Calculated properties

interstitial S at the asymmetric 52.2° grain boundary (3 -4 0)/(2 -11 10) (Σ75) in bcc Mo, site ranked 13 of 93 from the most stable by a learned potential, 0.67 solute atoms per nm²
functional: RPBE
remark: not checked against measurements
segregation energy from its most stable site in bulk Mo (negative if bound): -1.78 eV